Calculated properties

Al$_{6}$Au$_{2}$Pt (space group P-3m1) was studied in DFT (r2SCAN), where its average volume per atom equals 17.8 A^3/atom.
Mn$_{2}$NaSbSe (space group P4mm) was studied in r2SCAN, averaged at 300 K, where its average hole effective mass equals 0.44 mₑ.
CN$_{2}$Sc$_{4}$Sn (space group P3m1) was studied in phonons alone in PBEsol, at 300 K, where its electron mean free path at 300 K equals 9.0 nm.
Within PBEsol, Reuss's bound at 300 K, InPd$_{2}$Yb$_{2}$ (space group P4/mbm) is found to have a PBEsol-calculated K$_{Reuss}$ at 300 K of 74 GPa.
NiAs-type PtSb (space group P63/mmc) was studied in DFT (r2SCAN), where its ρ equals 12.59 g/cc, its formation energy ΔE$_{cp}$ relative to the most competing phases equals 7 meV per atom, its cohesion energy equals 4.54 eV/atom and its Fermi-level density of states equals 0.45 per eV per atom.
Within r2SCAN, for the best-conducting or the mean polarisation, HfTe4 (space group P4/nmm) is found to have a lowest plasmon energy for the most conductive or the average polarisation of 17.94 eV.
C$_{4}$CuN$_{3}$ (space group P2$_{1}$) was studied in hybrid DFT (HSE06), where its computed VBM–CBM gap equals 3.51 eV.
IrSiTh (space group P4/nmm) was studied in DFT (r2SCAN), where its ρ equals 12.32 g/cc, its formation energy ΔE$_{cp}$ relative to the most competing phases equals 156 meV per atom, its cohesion energy equals 6.86 eV/atom and its Fermi-level density of states equals 0.40 per eV per atom.
Within a learned potential, quasi-harmonic to first order, on a structure that the potential relaxed and DFT didn't, BiLi$_{2}$Rh (space group F-43m) is found to have an average linear thermal expansion coefficient at 300 K (machine-learning potential) of 16.0 ppm/K, a MLIP-predicted mean CLTE, 300 K to 1000 K of 17.2 ppm/K, a Grüneisen parameter γ at 300 K (MLIP) of 1.59, a MLIP-predicted isochoric thermal pressure coefficient at 300 K of 3.70 MPa/K, a MLIP-predicted coefficient of thermal expansion α$_{a}$ at 300 K of 16.0 ppm/K and a MLIP-predicted axial thermal expansion coefficient α$_{b}$ at 300 K of 16.0 ppm/K.
N$_{12}$Rb$_{2}$Zn (space group Pca2$_{1}$) was studied in HSE06, on the structure from r2SCAN, where its ion-clamped dielectric constant from the HSE06 hybrid functional equals 2.58.
Na$_{5}$P$_{3}$Si (space group C2/m) (temperature: 300) was studied in Boltzmann equation in PET-MAD, on a structure that the potential relaxed and DFT didn't, where its MLIP-BTE fraction of phonon thermal conductivity arising from intermode tunneling at 300 K equals 50 %, its relative weight of the four-phonon channel in the scattering of phonons that carry heat, from MLIP-based Boltzmann transport at 300 K equals 14 % and its Λ at κ$_{cum}$/κ$_{L}$ = 0.5 (MLP-based phonon BTE, 300 K) equals 2.4 nm.
Within HSE06, on the structure from r2SCAN, of the electrons alone, at long wavelengths, BiHg2BeF7 (space group P1) is found to have a HSE06 refractive index of 1.754 and a birefringence Δn calculated with HSE06 of 0.262.